Computed values

crystal; system; method; remark; minimum Zr–O bond length [Å]; longest Zr-O bond distance [Å]
clean (001)-oriented monoclinic ZrO2 surface; "surface Zr atom (bonded to 6 O; 0.9 Å below the adsorbate-free surface's top heavy atom) beside reacted EtOH (split into C2H5O (on Zr) and H (on O)), surface coverage 0.93 nm⁻²"; r2SCAN+rVV10; "the surface is metastable, as it has a lower form; other products may be lower"; 2.05; 2.24